GeSb2Te4 [R3m], +1.2% uniaxial strain along [11-20] / r2SCAN+rVV10 / E(ε) − E(0) 0.819 meV atom⁻¹ / longitudinal stress in uniaxial tension (+) or compression (−) 0.709 GPa
tetragonal MoNi5Al4 [P4/mmm, #123], +1% (001) biaxial strain / PET-OMat-S (machine-learned potential) / E(ε) − E(0) 0.842 meV atom⁻¹ / half-trace of the in-plane stress tensor (compression negative) 1.105 GPa
orthorhombic CoPt3Ni4 [Imm2, #44], +1% (100) biaxial strain / PET-OMat-S (machine-learned potential) / E(ε) − E(0) 1.911 meV atom⁻¹ / half-trace of the in-plane stress tensor (compression negative) 2.337 GPa
monoclinic Ag2ZnSnS3Te [Cm, #8], applied [100]–[010] shear of +3% / DFT (r2SCAN) / E(ε) − E(0) 0.586 meV atom⁻¹ / shear stress component 0.252 GPa
gray As [R-3m], +4.5% uniaxial strain along [11-20] / r2SCAN+rVV10 / E(ε) − E(0) 12.54 meV atom⁻¹ / longitudinal stress in uniaxial tension (+) or compression (−) 4.296 GPa
CdHg3S4 [R3m], +1.6% uniaxial strain along [1-100] / DFT-PBEsol / E(ε) − E(0) 0.892 meV atom⁻¹ / longitudinal stress in uniaxial tension (+) or compression (−) 0.759 GPa
CoNi7Si2Ge2 [Pm], +2% biaxial strain in the (010) plane / PET-OMat-S (machine-learned potential) / E(ε) − E(0) 6.015 meV atom⁻¹ / half-trace of the in-plane stress tensor (compression negative) 4.065 GPa
Au7Cu2In2 [Immm], +3% biaxial strain in the (001) plane / PET-OMAD-S (machine-learned potential) / E(ε) − E(0) 11.14 meV atom⁻¹ / half-trace of the in-plane stress tensor (compression negative) 3.271 GPa
monoclinic Cu2Al9 [P21/c, #14], applied [010]–[100] shear of +2.25% / PET-OMat-S (machine-learned potential) / E(ε) − E(0) 0.754 meV atom⁻¹ / shear stress component 0.667 GPa
rhombohedral ZnIn2GeO6 [R3, #146], uniaxial strain ε = -2.4% along [0001] / DFT-PBEsol / E(ε) − E(0) 3.879 meV atom⁻¹ / longitudinal stress in uniaxial tension (+) or compression (−) -4.086 GPa
trigonal Hf9Ta2NbO3 [P-3m1, #164], uniaxial strain ε = -1.5% along [0001] / PET-OMat-S (machine-learned potential) / E(ε) − E(0) 2.890 meV atom⁻¹ / longitudinal stress in uniaxial tension (+) or compression (−) -3.470 GPa
NbCoCu4 [F-43m], +3% biaxial strain in the (001) plane / DFT-PBEsol / E(ε) − E(0) 20.99 meV atom⁻¹ / half-trace of the in-plane stress tensor (compression negative) 8.775 GPa